Task: estimate the HSE06@PBE result for ferroelectric LiNbO3 (11-20) (10.3 Å thick film).
Answer: EA 3.1 eV
In experiments on LiNbO3 (R3c), the electron affinity is 1.5 eV.

Task: estimate the revTPSS result for a (11-20) film of CaMg2Bi2 (about 10 Å thick).
Answer: EA 3.4 eV